Computed values

perovskite compound BaSnO₃, stress-free, space group Pm-3m, pseudocubic axes a ≤ b ≤ c
functional: r²SCAN+rVV10
remark: not checked against measurements
⟨B–X–B⟩ angle (B = octahedral cation, X = bridging anion): 180.0 degrees

monoclinic HfO₂ in P2₁/c, (Si_Hf + Sn_Hf) complex, charge 0
functional: r2SCAN meta-GGA
net Bader charge of one hafnium atom located 4.1 Å from the centre of the defect: 2.64 e
net Bader charge of one oxygen atom located 4.2 Å from the centre of the defect: -1.30 e
net Bader charge of one hafnium atom located 5.2 Å from the centre of the defect: 2.67 e